With r²SCAN, we obtain for olivine-type LiScSiO4 a Li root mean square displacement (1D RMSD) at 298 K of 0.131 Å, a Sc root mean square displacement (1D RMSD) at 298 K of 0.065 Å, a Si root mean square displacement (1D RMSD) at 298 K of 0.063 Å and an O root mean square displacement (1D RMSD) at 298 K of 0.079 Å.
Calculations on Ni3S4 (#227) with r²SCAN yield a Ni root mean square displacement (1D RMSD) at 298 K of 0.073 Å and a S root mean square displacement (1D RMSD) at 298 K of 0.075 Å.
With r²SCAN+rVV10, we obtain for Ca4MgTe5 (#166) a Ca root mean square displacement (1D RMSD) at 298 K of 0.108 Å, a Mg root mean square displacement (1D RMSD) at 298 K of 0.131 Å and a Te root mean square displacement (1D RMSD) at 298 K of 0.101 Å.
Calculations on ZnInGaTe4 (#82) with r²SCAN+rVV10 yield a Zn root mean square displacement (1D RMSD) at 298 K of 0.129 Å, an In root mean square displacement (1D RMSD) at 298 K of 0.120 Å, a Ga root mean square displacement (1D RMSD) at 298 K of 0.116 Å and a Te root mean square displacement (1D RMSD) at 298 K of 0.113 Å.
With r²SCAN+U, we obtain for SrLaCoO4 (#63) a Sr root mean square displacement (1D RMSD) at 298 K of 0.068 Å, a La root mean square displacement (1D RMSD) at 298 K of 0.064 Å, a Co root mean square displacement (1D RMSD) at 298 K of 0.052 Å and an O root mean square displacement (1D RMSD) at 298 K of 0.085 Å.
Calculations on PdPtTeO6 (#163) with r²SCAN yield a Pd root mean square displacement (1D RMSD) at 298 K of 0.065 Å, a Pt root mean square displacement (1D RMSD) at 298 K of 0.054 Å, a Te root mean square displacement (1D RMSD) at 298 K of 0.056 Å and an O root mean square displacement (1D RMSD) at 298 K of 0.077 Å.
Calculations on K2Li(NH2)3 (#84) with r²SCAN yield a K root mean square displacement (1D RMSD) at 298 K of 0.157 Å, a Li root mean square displacement (1D RMSD) at 298 K of 0.150 Å, a N root mean square displacement (1D RMSD) at 298 K of 0.157 Å and a H root mean square displacement (1D RMSD) at 298 K of 0.249 Å.
Calculations on ZnCoIrO6 (P-31c) with r²SCAN+U yield a Zn root mean square displacement (1D RMSD) at 298 K of 0.083 Å, a Co root mean square displacement (1D RMSD) at 298 K of 0.061 Å, an Ir root mean square displacement (1D RMSD) at 298 K of 0.057 Å and an O root mean square displacement (1D RMSD) at 298 K of 0.075 Å.
With r²SCAN, we obtain for α-quartz SiO2 a Si root mean square displacement (1D RMSD) at 298 K of 0.075 Å and an O root mean square displacement (1D RMSD) at 298 K of 0.105 Å.
With r²SCAN, we obtain for SrCaMgSi2O7 (#4) a Sr root mean square displacement (1D RMSD) at 298 K of 0.089 Å, a Ca root mean square displacement (1D RMSD) at 298 K of 0.109 Å, a Mg root mean square displacement (1D RMSD) at 298 K of 0.082 Å, a Si root mean square displacement (1D RMSD) at 298 K of 0.075 Å and an O root mean square displacement (1D RMSD) at 298 K of 0.104 Å.
Calculations on CrVAsO6 (#102) with r²SCAN+U yield a Cr root mean square displacement (1D RMSD) at 298 K of 0.050 Å, a V root mean square displacement (1D RMSD) at 298 K of 0.054 Å, an As root mean square displacement (1D RMSD) at 298 K of 0.049 Å and an O root mean square displacement (1D RMSD) at 298 K of 0.064 Å.
Calculations on MgSO4 (Pnma) with r²SCAN yield a Mg root mean square displacement (1D RMSD) at 298 K of 0.098 Å, a S root mean square displacement (1D RMSD) at 298 K of 0.070 Å and an O root mean square displacement (1D RMSD) at 298 K of 0.093 Å.
Calculations on TiFe6Ge6 (#191) with r²SCAN yield a Ti root mean square displacement (1D RMSD) at 298 K of 0.077 Å, a Fe root mean square displacement (1D RMSD) at 298 K of 0.063 Å and a Ge root mean square displacement (1D RMSD) at 298 K of 0.073 Å.
With r²SCAN, we obtain for SrAg2Ge2 (#139) a Sr root mean square displacement (1D RMSD) at 298 K of 0.098 Å, an Ag root mean square displacement (1D RMSD) at 298 K of 0.115 Å and a Ge root mean square displacement (1D RMSD) at 298 K of 0.099 Å.
Calculations on YAlTiO5 (Pbam) with r²SCAN yield an Y root mean square displacement (1D RMSD) at 298 K of 0.062 Å, an Al root mean square displacement (1D RMSD) at 298 K of 0.060 Å, a Ti root mean square displacement (1D RMSD) at 298 K of 0.056 Å and an O root mean square displacement (1D RMSD) at 298 K of 0.072 Å.
Calculations on CoGe2 (#140) with r²SCAN yield a Co root mean square displacement (1D RMSD) at 298 K of 0.086 Å and a Ge root mean square displacement (1D RMSD) at 298 K of 0.077 Å.
Calculations on ZnGaON (#26) with r²SCAN yield a Zn root mean square displacement (1D RMSD) at 298 K of 0.077 Å, a Ga root mean square displacement (1D RMSD) at 298 K of 0.067 Å, an O root mean square displacement (1D RMSD) at 298 K of 0.073 Å and a N root mean square displacement (1D RMSD) at 298 K of 0.072 Å.
Calculations on Cu6TiMoSe8 (P-42m) with r²SCAN yield a Cu root mean square displacement (1D RMSD) at 298 K of 0.118 Å, a Ti root mean square displacement (1D RMSD) at 298 K of 0.086 Å, a Mo root mean square displacement (1D RMSD) at 298 K of 0.082 Å and a Se root mean square displacement (1D RMSD) at 298 K of 0.102 Å.
Calculations on BaPd2O3 (#141) with r²SCAN yield a Ba root mean square displacement (1D RMSD) at 298 K of 0.109 Å, a Pd root mean square displacement (1D RMSD) at 298 K of 0.076 Å and an O root mean square displacement (1D RMSD) at 298 K of 0.106 Å.
Calculations on LaUO2Cl2 (P4mm) with r²SCAN+U yield a La root mean square displacement (1D RMSD) at 298 K of 0.077 Å, a U root mean square displacement (1D RMSD) at 298 K of 0.078 Å, an O root mean square displacement (1D RMSD) at 298 K of 0.091 Å and a Cl root mean square displacement (1D RMSD) at 298 K of 0.109 Å.
With r²SCAN, we obtain for Li2AlO(BO3) (#14) a Li root mean square displacement (1D RMSD) at 298 K of 0.112 Å, an Al root mean square displacement (1D RMSD) at 298 K of 0.076 Å, a B root mean square displacement (1D RMSD) at 298 K of 0.081 Å and an O root mean square displacement (1D RMSD) at 298 K of 0.093 Å.
With r²SCAN, we obtain for hexagonal delafossite CuScO2 a Cu root mean square displacement (1D RMSD) at 298 K of 0.119 Å, a Sc root mean square displacement (1D RMSD) at 298 K of 0.075 Å and an O root mean square displacement (1D RMSD) at 298 K of 0.077 Å.
Calculations on LiInMo2O8 (C2/c) with r²SCAN yield a Li root mean square displacement (1D RMSD) at 298 K of 0.135 Å, an In root mean square displacement (1D RMSD) at 298 K of 0.071 Å, a Mo root mean square displacement (1D RMSD) at 298 K of 0.066 Å and an O root mean square displacement (1D RMSD) at 298 K of 0.086 Å.
Calculations on w-BN (#186) with r²SCAN yield a B root mean square displacement (1D RMSD) at 298 K of 0.048 Å and a N root mean square displacement (1D RMSD) at 298 K of 0.044 Å.